| Formula | System | Theory | Remark | Result |
|---|---|---|---|---|
| H-Si(100) surface (2×1, 1 H on each dimer atom) | etch step (*O)2(*SiH)SiH + H(g) → (*O)(*SiH)SiH• + *OH (H• breaking the Si-O back bond, from the O side; O inserted in two of its back bonds), periodic slab with a lateral area of 1.18 nm² | r2SCAN+rVV10 | not checked against measurements | relative energy of the product (separated reactants = 0) -0.12 eV |
| the gas-phase dissociative electron attachment e⁻ + SeHCl → SeCl + H⁻ | - | B2GP-PLYP-D3(BJ)//ωB97X-D3(BJ) | not checked against measurements | thermochemical threshold at 0 K 2.40 eV |
| breakdown of CCCC already adsorbed on iridium (211) into CCC* and adsorbed C | - | RPBE//rev-vdW-DF2 | not checked against measurements | ΔE of reaction with adsorbates at infinite separation -0.27 eV |
| amorphous SiO2 with 4.1 OH groups per square nanometer | reaction O-H* + (O)2SiCl2* → (O)3SiCl* + HCl (later ligand exchange; following O-H* + SiCl4 → O-SiCl3* + HCl and then O-H* + O-SiCl3* → (O)2SiCl2* + HCl; the grafted Si is bonded to two O of the surface), 1.45 nm² slab cell | rev-vdW-DF2//r2SCAN+rVV10 | not checked against measurements; may be largely strain; one patch of a glass that a learned potential made | reaction energy including product desorption 1.01 eV; ΔE_rxn (adsorbed products, before desorption) 0.75 eV; energy needed to release the adsorbed product into the gas phase 0.25 eV |
| isolated Mo adatom on Ru(0001) with 25% Au in the top layer | - | RPBE | the same calculation in r2SCAN+rVV10 missed its lab check on metal adatoms; the added element's arrangement is assumed | adsorption energy relative to the free atom (negative = bound) -4.895 eV |
| CH3CHCH* → CH2CHCH* + H* on Al/Ir-terminated IrAl(110) | - | RPBE//rev-vdW-DF2 | - | energy barrier for the surface reaction from the adsorbed initial state 1.06 eV |
| amorphous Al2O3 on amorphous InGaZnO4 | Al atom (bonded to 5 O at 1.81 to 2.02 Å; 4.7 Å into the amorphous Al2O3 from the interface) in a stack | PBEsol ΔSCF on HSE06 geometries | atoms' shifts narrowly missed their lab check; one small model of the interface; the frozen core made Al's shifts 12% off in test molecules | Al 2p binding energy shift relative to the average inside the amorphous Al2O3 0.39 eV; initial-state Al 2p CLS (vs. a-Al2O3 interior average) 0.46 eV; total minus initial-state Al 2p core-level shift (both relative to the mean line inside the amorphous Al2O3) -0.07 eV |
| wurtzite GaN co-doped with Sr (8.33% of cation sites) and Si (8.33% of cation sites) | unstressed, disorder represented by a single Ga40Sr4Si4N48 quasirandom cell | r2SCAN+rVV10 | - | average Born effective charge of Ga perpendicular to the c axis 2.66 e; mean Z*33 of Ga (3 ∥ c) 2.80 e; average Born effective charge of Sr perpendicular to the c axis 2.30 e; mean Z*33 of Sr (3 ∥ c) 2.40 e; average Born effective charge of Si perpendicular to the c axis 3.19 e; mean Z*33 of Si (3 ∥ c) 3.33 e |